Calculated properties

* Ta2TiSnS8 in P-1: r2SCAN+D3(BJ) density 5.214 g/cm³, mean distance to the nearest neighbour 2.464 Å, lattice constant a 6.758 Å, lattice constant b 6.777 Å, lattice constant c 7.033 Å, mean distance from Ta to its 6 nearest neighbours 2.465 Å